Formula	Case	Method	Remark	Result
out-diffusion of carbon at the (100) face of tungsten	1.2 C atoms/nm², from its most stable site up to 2.15 Å deep to that on the surface	RPBE on rescaled rev-vdW-DF2 geometries	the same calculation in rev-vdW-DF2 missed its lab check	overall electronic energy barrier (w/o ZPVE) 0.63 eV
β-phase Ga$_2$O$_3$(010) surface after hydroxylation, with areal densities of 5.8 nm⁻² for terminal OH and 5.8 nm⁻² for bridging OH	reaction O-H* + Ga(acac)3 → O-Ga(acac)2* + Hacac (first ligand exchange), 1.37 nm² cell	HSE06-D3(BJ)//r2SCAN+rVV10	r2SCAN+rVV10 missed its lab check on barriers; the path ends above the lowest product, and the step's own rise may be far lower	effective energy barrier including the desorption step (largest climb from any state to any later state) 1.27 eV
fluorinated α-Al$_2$O$_3$(0001) with 10.2 F/nm²	ligand transfer F* + SiCl3(CH3) → Cl* + SiFCl2(CH3), which hands Cl to a top Al atom (originally bonded to 2 O and 2 F), 1.37 nm² cell	HSE06-D3(BJ)//r2SCAN+rVV10	r2SCAN+rVV10 missed its lab check on barriers; a more strongly bound state lies off this path; the barrier may be largely the molecule's release from another site; the starting site has a lower form	overall activation barrier including product desorption (maximum energy increase from any state to a subsequent one) 0.57 eV
O migration toward the Si/Ti-terminated (0001) face of Ti$_5$Si$_3$ from just beneath it	the most weakly bound atom of an adsorbed layer of 4.2 O atoms/nm² (2 per cell), with the others left on the surface, from its most stable site up to 2.15 Å deep to that on the surface	RPBE on rescaled rev-vdW-DF2 geometries	not checked against measurements; the saddle leads to a state with another adatom moved	overall electronic energy barrier (w/o ZPVE) 2.26 eV
non-crystalline HfOF$_2$	ligand transfer F* + Sn(acac)2 → acac* + SnF(acac), which hands acac to a top Hf atom (originally bonded to 6 F), 1.39 nm² cell	ωB97M-V//r2SCAN+rVV10	r2SCAN+rVV10 missed its lab check on barriers; a lower path may exist; a more strongly bound state lies off this path; one site of one small amorphous model	overall activation barrier including product desorption (maximum energy increase from any state to a subsequent one) 0.97 eV
Cl diffusion toward the bulk at the Al-terminated Al$_3$Ta(110) surface	1.4 Cl atoms/nm², from its most stable site on the surface to that 2.15 to 5 Å deep	rev-vdW-DF2	not checked against measurements; the saddle leads to a state with a displaced host atom	overall electronic energy barrier (w/o ZPVE) 6.81 eV
out-diffusion of oxygen at the (10$\bar{1}$1) face of ruthenium	the most weakly bound atom of an adsorbed layer of 4.5 O atoms/nm² (3 per cell), with the others left on the surface, from its most stable site up to 2.15 Å deep to that on the surface	r2SCAN+rVV10 on rescaled rev-vdW-DF2 geometries	not checked against measurements	overall electronic energy barrier (w/o ZPVE) 0.39 eV
(2×1) Ge(100) with one hydrogen atom chemisorbed on each atom of the surface dimers	etch step (*Ge)2(*GeH)Ge• + FNO(g) → (*Ge)2(*GeH)GeF + NO(g) (the dangling bond taking F from FNO), 1.28 nm² cell	rev-vdW-DF2//r2SCAN+rVV10	r2SCAN+rVV10 missed its lab check on barriers; no saddle was found; semilocal DFT tends to lower or remove radicals' barriers; the barrier from the intact adsorbed state is unknown	overall E$_a$ (max. rise from any state to a later one, incl. desorption) 0.27 eV
near-surface outward diffusion of atomic B in the Al-terminated Al$_3$Ti(110) slab	1.4 B atoms/nm², from its most stable site 2.15 to 5 Å deep to that up to 2.15 Å deep	r2SCAN+rVV10 on rescaled rev-vdW-DF2 geometries	not checked against measurements	overall electronic energy barrier (w/o ZPVE) 1.33 eV
B diffusion into the Si-terminated C49-TiSi$_2$(021) surface	axes a < c < b, 1.2 B atoms/nm², from its most stable site on the surface to that up to 2.37 Å deep	r2SCAN+rVV10 on rescaled rev-vdW-DF2 geometries	not checked against measurements; the real surface would probably be partly covered by its own adatoms; the saddle leads to a state with a displaced host atom	overall electronic energy barrier (w/o ZPVE) 1.57 eV
outward diffusion of C at the Mo(100) surface	1.3 C atoms/nm², from its most stable site up to 2.15 Å deep to that on the surface	rev-vdW-DF2	this method missed its lab check	overall electronic energy barrier (w/o ZPVE) 2.14 eV; ZPE(TS) − ZPE(IS) -0.04 eV; frequency factor at 300 °C 1e+13 s⁻¹
Si$_3$N$_4$(0001) (β phase) covered by NH$_2$ at 6.0 per nm² and NH at 6.0 per nm²	etch step (*N)2(*NH)SiF + HF(g) + HF(g) → (*N)(*NH)SiF2 + *NH + HF(g) (HF breaking the Si-N back bond (to *N), with a second HF as the proton's relay), 1.50 nm² cell	ωB97M-V//r2SCAN+rVV10 with a CCSD(T) cluster correction	r2SCAN+rVV10 missed its lab check on barriers; a barrierless path may exist; a better way to the gas may need less; a higher saddle may lie on the way; the saddle covers only part of the step	overall activation barrier including product desorption (maximum energy increase from any state to a subsequent one) 1.52 eV
amorphous AlOF	ligand transfer F* + Al(C2H5)3 → C2H5* + AlF(C2H5)2, which hands C2H5 to a top Al atom (originally bonded to 4 F and 2 O), 1.39 nm² cell	r2SCAN+rVV10	this method missed its lab check on barriers; a higher saddle may lie on the way; a lower path may exist; a more strongly bound state lies off this path; one site of one small amorphous model; the saddle may be that of another motion; the starting site has a lower form	overall activation barrier including product desorption (maximum energy increase from any state to a subsequent one) 1.65 eV
inward F diffusion step at the NiSi(111) surface terminated by Ni and Si	axes b < a < c, 1.3 F atoms/nm², from its most stable site on the surface to that up to 2.15 Å deep	RPBE on rescaled rev-vdW-DF2 geometries	not checked against measurements; a whole plane shifted sideways, so it may depend on the slab's size; the saddle leads to a state with a displaced host atom	overall electronic energy barrier (w/o ZPVE) 3.68 eV
hydroxylated m-ZrO$_2$ (($\bar{1}$11)) with surface densities of 2.3 terminal OH, 2.3 bridging OH and 2.3 H$_2$O per nm²	reaction O-H* + Ta(NMe2)5 → O-Ta(NMe2)4* + HNMe2 (first ligand exchange), 1.33 nm² cell	r2SCAN+rVV10	this method missed its lab check on barriers; the path ends above the lowest product, and the step's own rise may be far lower	effective energy barrier including the desorption step (largest climb from any state to any later state) 0.73 eV
OH-covered a-SiO$_2$ with 4.1 OH nm⁻²	reaction O-H* + (O)2SiH(NMe2)* → (O)3SiH* + HNMe2 (later ligand exchange; following O-H* + SiH(NMe2)3 → O-SiH(NMe2)2* + HNMe2 and then O-H* + O-SiH(NMe2)2* → (O)2SiH(NMe2)* + HNMe2; the grafted Si is bonded to two O of the surface), 1.45 nm² cell	rev-vdW-DF2//r2SCAN+rVV10	r2SCAN+rVV10 missed its lab check on barriers; may be largely strain; one patch of a glass that a learned potential made; the path ends above the lowest product, and the step's own rise may be far lower	effective energy barrier including the desorption step (largest climb from any state to any later state) 1.66 eV
outward diffusion of O at the Al/Ru-terminated RuAl(110) surface	the most weakly bound atom of an adsorbed layer of 10.5 O atoms/nm² (8 per cell), with the others left on the surface, from its most stable site 2.15 to 4.3 Å deep to that up to 2.15 Å deep	RPBE on rescaled rev-vdW-DF2 geometries	not checked against measurements	overall electronic energy barrier (w/o ZPVE) 0.87 eV
hydrogen-passivated Si$_{0.5}$Ge$_{0.5}$(100)-2×1 surface with a single H bonded to every dimer atom	etch step (*Si)2(*SiH)GeH → the surface without it + GeH2(g) (GeH2 leaving, with its neighbour's H), at the Ge that starts bonded to H at 1.54, Si at 2.40, Si at 2.41 and Si at 2.44 Å, whose 2.41 Å bond breaks, whose 2.40 Å bond breaks, whose 2.44 Å bond breaks, 1.22 nm² cell	HSE06-D3(BJ)//r2SCAN+rVV10	r2SCAN+rVV10 missed its lab check on barriers; for the first to leave a perfect terrace; one random arrangement of the alloy; other bonds change too; the products lie above the transition state; the saddle covers only part of the step	overall E$_a$ (max. rise from any state to a later one, incl. desorption) 5.97 eV
GaF3(01-12) at its fivefold site	ligand transfer F* + SiHCl(CH3)2 → H* + SiFCl(CH3)2, which hands H to a top Ga atom (originally bonded to 5 F), 2.01 nm² cell	RPBE//r2SCAN+rVV10	r2SCAN+rVV10 missed its lab check on barriers; a lower path may exist; a more strongly bound state lies off this path	overall activation barrier including product desorption (maximum energy increase from any state to a subsequent one) 1.42 eV
out-diffusion of boron at the (110) face of copper	1.8 B atoms/nm², from its most stable site 2.15 to 4.3 Å deep to that up to 2.15 Å deep	RPBE on rescaled rev-vdW-DF2 geometries	not checked against measurements	overall electronic energy barrier (w/o ZPVE) 0.48 eV
N diffusion toward the bulk at the Rh(100) surface	the most weakly bound atom of an adsorbed layer of 5.2 N atoms/nm² (3 per cell), with the others left on the surface, from its most stable site on the surface to that up to 2.15 Å deep	BEEF-vdW on rescaled rev-vdW-DF2 geometries	not checked against measurements	overall electronic energy barrier (w/o ZPVE) 1.29 eV
out-diffusion of oxygen at the (111) face of palladium	the most weakly bound atom of an adsorbed layer of 10.1 O atoms/nm² (6 per cell), with the others left on the surface, from its most stable site up to 2.15 Å deep to that on the surface	BEEF-vdW on rescaled rev-vdW-DF2 geometries	not checked against measurements; a host atom moved far off its site; metastable, as a structure with a displaced host atom lies lower; the highest saddle may be that of a move along the surface; the saddle leads to a state with another adatom moved	overall electronic energy barrier (w/o ZPVE) 0.81 eV
F-covered monoclinic HfO$_2$($\bar{1}$11), 18.3 F atoms/nm²	ligand transfer F* + CCl4 → Cl* + CFCl3, which hands Cl to a top Hf atom (originally bonded to 5 F and 3 O), 1.31 nm² cell	rev-vdW-DF2//r2SCAN+rVV10	r2SCAN+rVV10 missed its lab check on barriers; a lower path may exist; other bonds change too; the product has a lower form; the starting site has a lower form; the surface is metastable, as it has a lower form	overall activation barrier including product desorption (maximum energy increase from any state to a subsequent one) 1.44 eV
outward N transport at the MnP-type RhSi(011) surface terminated by Si	axes b < a < c, the most weakly bound atom of an adsorbed layer of 5.1 N atoms/nm² (4 per cell), with the others left on the surface, from its most stable site up to 2.15 Å deep to that on the surface	rev-vdW-DF2	not checked against measurements; the saddle leads to a state with another adatom moved	overall electronic energy barrier (w/o ZPVE) 1.15 eV; ZPE(TS) − ZPE(IS) -0.05 eV; frequency factor at 300 °C 1e+13 s⁻¹
O migration toward the Co/Si-terminated (110) face of CoSi$_2$ from just beneath it	the most weakly bound atom of an adsorbed layer of 9.9 O atoms/nm² (8 per cell), with the others left on the surface, from its most stable site 2.15 to 4.3 Å deep to that up to 2.15 Å deep	RPBE on rescaled rev-vdW-DF2 geometries	not checked against measurements	overall electronic energy barrier (w/o ZPVE) 0.67 eV
ZnF2(110) with one added ZnF2 unit	ligand transfer F* + AlCl(CH3)2 → CH3* + AlFCl(CH3), which hands CH3 to the added Zn atom (originally bonded to 5 F), 1.65 nm² cell	HSE06-D3(BJ)//r2SCAN+rVV10	r2SCAN+rVV10 missed its lab check on barriers; a higher saddle may lie on the way; a more strongly bound state lies off this path; a surface atom is also pulled from its site	overall activation barrier including product desorption (maximum energy increase from any state to a subsequent one) 1.97 eV
outward diffusion of N at the Si-terminated IrSi(011) surface	axes b < a < c, the most weakly bound atom of an adsorbed layer of 5.1 N atoms/nm² (4 per cell), with the others left on the surface, from its most stable site 2.15 to 4.3 Å deep to that up to 2.15 Å deep	r2SCAN+rVV10 on rescaled rev-vdW-DF2 geometries	not checked against measurements; the layer reconstructs the surface, and other reconstructions may be lower; a whole plane shifted sideways, so it may depend on the slab's size	overall electronic energy barrier (w/o ZPVE) 2.10 eV
amorphous InGaZnO4 with 6.9 OH per nm²	reaction O-H* + In(NMe2)3 → O-In(NMe2)2* + HNMe2 (first ligand exchange), 1.16 nm² cell	RPBE//r2SCAN+rVV10	r2SCAN+rVV10 missed its lab check on barriers; a barrierless path may exist; a higher saddle may lie on the way; a lower path may exist; one patch of a glass that a learned potential made; the path ends above the lowest product, and the step's own rise may be far lower	overall E$_a$ (max. rise from any state to a later state, incl. desorption) 0.48 eV
dimerized Si(100)-(2×1), θ(H) = 1 ML, one H on every dimer atom	reaction Si-H* + NiCp2 → Si-Ni(C5H5)* + CpH (ligand exchange on a hydrogen-ended surface), 1.18 nm² cell	r2SCAN+rVV10	not checked against measurements; a spin crossing wasn't calculated; includes a rearrangement after desorption; its electronic state is in doubt	effective energy barrier including the desorption step (largest climb from any state to any later state) 0.78 eV
O diffusion toward the bulk at the Pt(111) surface	the most weakly bound atom of an adsorbed layer of 14.8 O atoms/nm² (7 per cell), with the others left on the surface, from its most stable site up to 2.15 Å deep to that 2.15 to 4.3 Å deep	BEEF-vdW on rescaled rev-vdW-DF2 geometries	not checked against measurements; a host atom moved far off its site; metastable, as a structure with a displaced host atom lies lower; the saddle leads to a state with a displaced host atom	overall electronic energy barrier (w/o ZPVE) 1.62 eV
near-surface outward diffusion of atomic O in the Si-terminated ZrSi$_2$(021) slab	axes c < a < b, the most weakly bound atom of an adsorbed layer of 4.9 O atoms/nm² (3 per cell), with the others left on the surface, from its most stable site up to 2.58 Å deep to that on the surface	RPBE on rescaled rev-vdW-DF2 geometries	not checked against measurements	overall electronic energy barrier (w/o ZPVE) 0.69 eV
outward diffusion of S at the Si/Ti-terminated TiSi(210) surface	axes b < c < a, 1.0 S atoms/nm², from its most stable site up to 2.15 Å deep to that on the surface	rev-vdW-DF2	not checked against measurements; metastable, as a structure with a displaced host atom lies over 1 eV lower; the saddle leads to a state with a displaced host atom	overall electronic energy barrier (w/o ZPVE) 0.20 eV; ZPE(TS) − ZPE(IS) -0.02 eV; frequency factor at 300 °C 6.7e+12 s⁻¹